First-principles data

r2SCAN+rVV10 run on Bi₄Ge₃O₁₂(100) on top of Cu₂ZnSnS₄(100) finished: work of interfacial separation = 0.979 J m⁻², shortest nearest-neighbour distance across the interface = 1.70 angstrom, interface dipole Δ = 0.364 eV
r2SCAN+rVV10 run on TaSi₂(101̄0) on top of CaBr₂(110) finished: shortest nearest-neighbour distance across the interface = 2.60 angstrom, interface dipole Δ = -0.290 eV
r2SCAN+rVV10 run on Y₂C(101̄4) on top of CdSnAs₂(110) (remark: this method failed a lab check: work of separation) finished: work of interfacial separation = 2.06 J m⁻²
r2SCAN+rVV10 run on K(110)/Sn-terminated 211 MAX-type Zr₂SnC(0001) finished: work of separation (WoS) = 1.27 J m⁻², effective work of adhesion min(W_sep, 2γ_metal) = 0.265 J m⁻², contact angle θ = 0 deg, interface distance d_int = 2.85 angstrom
r2SCAN+rVV10 with HSE06 band edges run on Pnma Sb2S3(100) on I-42d AgAlTe2(101) finished: ΔE_v (Sb₂S₃ relative to AgAlTe₂) = -0.683 eV, ΔE_c (Sb₂S₃ relative to AgAlTe₂) = -0.860 eV
r2SCAN+rVV10 run on P42/mnm FeF2(001) on Fd-3m Si(111) finished: shortest nearest-neighbour distance across the interface = 1.64 angstrom
r2SCAN run on bromine in platinum at 650 K finished: grain boundary segregation energy for the lowest-energy site = -1.49 eV, lattice volume expansion per solute atom = 5.98 Å³
r2SCAN+rVV10 run on TaSe₃(001) on top of HfSe₂(0001) (remark: this method failed a lab check: work of separation) finished: work of interfacial separation = 0.269 J m⁻²
r2SCAN+rVV10 run on TaS₂(0001) on top of LaYO₃(110), coincidence cell 2 finished: shortest nearest-neighbour distance across the interface = 3.07 angstrom, interface dipole Δ = 1.74 eV
r2SCAN+rVV10 with HSE06 band edges run on film of AgInS₂(110) on CaZrO₃(100) finished: ΔE_v (AgInS₂ relative to CaZrO₃) = 1.90 eV, ΔE_c (AgInS₂ relative to CaZrO₃) = -2.28 eV
r2SCAN+rVV10 run on SnS(100) on top of InS(100), coincidence cell 3 finished: work of interfacial separation = 0.147 J m⁻², shortest nearest-neighbour distance across the interface = 3.09 angstrom, interface dipole Δ = -0.691 eV
r2SCAN run on Sb₃Ta/a-HfSiO₄ interface (remark: a learned potential made the glass; this method failed a lab check: effective work function on HfO₂) finished: effective metal work function = 4.75 eV